1. MgPtIn, (110)-oriented film, ~11 Å thick, outermost In replaced by Ga: TM calculated band gap 0.00 eV
2. Sc4HfN4 (R-3m): HSE03 calculated band gap 0.00 eV
3. Fe4CoSi(101) slab (P4/mmm), t_film = 10.6 Å: hybrid DFT (HSE06) calculated band gap 0.00 eV
4. TiNiAl2(110) slab (P4/mmm), t_film = 6.0 Å: hybrid DFT (HSE06) calculated band gap 0.00 eV
5. Hf2S3Se (P21/m), sheet, 3 layers: HISS calculated band gap 1.99 eV
6. YbBr2(001) slab (Pbcn), t_film = 10.8 Å: HSE12s calculated band gap 4.03 eV
7. Ir5Rh4 (I4/mmm): HSEsol calculated band gap 0.00 eV
8. Zr5Fe4Co(110) slab (P4/mmm), t_film = 4.4 Å: hybrid DFT (HSE06) calculated band gap 0.00 eV
9. ZrPtGe (P6_3mc): hybrid DFT (HSE06) calculated band gap 0.00 eV
10. TiTa2Nb3Ge3 (R3): hybrid DFT (HSE06) calculated band gap 0.00 eV
11. AsNbO4 (P-1), sheet, 1 layer: rVV10 calculated band gap 2.93 eV
12. Rb2PdF6 (Fm-3m): sX-LDA calculated band gap 5.26 eV